Calculations on Al₅Ir₆V [Immm, #71] with r2SCAN meta-GGA yield a plasma frequency of 2.56 eV, a rms Fermi velocity of 4.75 ×10⁵ m/s, a resistivity times mean free path of 39.8 ×10⁻¹⁶ Ω m², a lowest plasma frequency of 2.21 eV, a highest plasma frequency of 3.03 eV and a resistivity times mean free path along best axis of 30.3 ×10⁻¹⁶ Ω m².

With r2SCAN meta-GGA, we obtain for NbZr₂HfN [P4/mmm, #123] a plasma frequency of 4.63 eV, a rms Fermi velocity of 5.10 ×10⁵ m/s, a resistivity times mean free path of 11.8 ×10⁻¹⁶ Ω m², a lowest plasma frequency of 4.58 eV, a highest plasma frequency of 4.74 eV and a resistivity times mean free path along best axis of 11.3 ×10⁻¹⁶ Ω m².